DFT results

1. K2LiAs (Cmcm), neutral arsenic vacancy, 32-site supercell: r2SCAN average nearest-neighbor outward relaxation at the defect site 0.132 Å, maximum host-atom displacement Δr_max 0.162 Å
2. chalcopyrite copper gallium disulfide, rhodium incorporated on the gallium sublattice, 1-in-8 replacement: HSE06 (remark: doubtful: it includes the strain energy of another functional's geometry) ΔE_sub 2.81 eV
3. Ca3CuIn3Si2 (P31m), neutral oxygen in an interstitial position, pure-element reservoirs, 27-atom supercell: OFR2 (remark: doubtful: it includes the strain energy of another functional's geometry) formation energy -3.49 eV
4. BaAgBi (P4/nmm): HISS+SOC (remark: doubtful: so small a gap may close between the k-points) computed bandgap energy 0.06 eV
5. Sr2ScSbO6 (I4/m), neutral strontium vacancy, 30-site supercell: r2SCAN+D3(BJ) cell spin magnetic moment 2 Bohr magnetons, max. atomic spin moment m_s 0.179 Bohr magnetons
6. Fe2Pd6Cu (Fmmm): r2SCAN cell volume per atom 14.1 Å³ per atom
7. Ge10SiC (Cm), neutral silicon self-interstitial, pure-element reservoirs, 36-atom supercell: PBEsol formation energy 0.48 eV
8. RbKC2 (Pnma), (010) surface plane, slab thickness = 11.4 Å: HISS E_vac − E_VBM 4.72 eV
9. FeCoSi (P-62m), (10-10) surface plane, slab thickness = 15.2 Å: PBEsol ⟨d_NN⟩ 2.271 Å, z_max − z_min of the slab's atomic positions 13.71 Å, minimum nearest-neighbour distance 2.213 Å
10. TlPtAsO6 (P312), (11-20) surface plane, slab thickness = 10.2 Å: PBEsol surface formation energy 1.36 J/m²
11. rubidium calcium chloride (P4/mbm): HSE06 ΔE_f -2.39 eV atom⁻¹
12. MgVO3 (Cmcm), aluminum incorporated on the magnesium sublattice, 1-in-6 replacement: r2SCAN+D3(BJ)-ATM computed widest band gap in the vicinity of the Fermi level 1.717 eV, computed electronic gap between occupied and empty levels 0.101 eV
13. HfZrSn2S8, (100) film, about 12 Å thick, with Te for the outermost S: HSE06 computed smallest valence-to-conduction band gap at the same k-point 0.595 eV
14. Co2Cu3AgAl4 (Amm2): EAM (force field) cell volume per atom 14.3 Å³ per atom
15. RhNiSiGe3 (Cm): r2SCAN density of states N(E) averaged over approximately E_F ± 0.4 eV 0.319 states/eV per atom, energy of mixing ΔE_mix (reference states: RhNiSi4 and RhNiGe4, both in space group R-3m) 28.28 meV/atom
16. Nb2CuZn3 (P63/mmc), (10-10) surface, 4.3 Å film: PBEsol surface formation energy 1.96 J/m²